Calculated properties

Within GGA-PBEsol, YTiAl$_4$ (F-43m) (at the lattice parameters of YScAl$_4$) is found to have a mean density of states in a window of roughly ±0.2 eV centred on E$_F$ of 0.514 states/eV per atom, an intraband plasma frequency ω$_p$ (isotropic average) of 2.493 eV and a mean ρ$_0$ × λ over crystal directions of 26.40 10⁻¹⁶ Ω m².
Within r²SCAN, ordered K$_{0.5}$Na$_{0.5}$CuSe (P-3m1) (-1% equibiaxial strain in (0001)) is found to have a lowest q = 0 optical phonon frequency ν$_{opt}$ (minus sign if imaginary) of 51.45 cm⁻¹.